According to DFT (PBEsol), zinc diarsenide (No. 33) has a formation enthalpy of -0.10 eV atom⁻¹. Experiment gives ZnAs2 (P21/c) a formation enthalpy of -0.144 eV/atom (single crystal, 298.15 K).

According to HSE06+D3, C7H4F2Se (No. 11) (at 0.5 GPa) (remark: without LO-TO splitting) has a maximum zone-center phonon frequency (no LO-TO splitting) of 3218 1/cm.